formula  space group  functional  result
ZnThO3  Pnma  HSE06  calculated least direct gap 5.08 eV
SnCl4 (tin tetrachloride)  P21/c  r2SCAN+rVV10  calculated least direct gap 3.75 eV
RbMnCrSe2  I-4m2  HSE06  calculated least direct gap 1.03 eV; density 4.50 g/cm³
CsLuZn3Te5  R3m  HSE06  calculated least direct gap 2.02 eV
beta-barium hexafluorozirconate  -  HSE06  calculated least direct gap 8.77 eV
Rb2LuInBr6  P21/c  HSE06  calculated least direct gap 3.97 eV
Li3LuI6  P-31m  HSE06  calculated least direct gap 4.44 eV
Li4H(NH2)3  P1  HSE06  calculated least direct gap 5.48 eV; density 1.08 g/cm³; energy above competing phases 16 meV/atom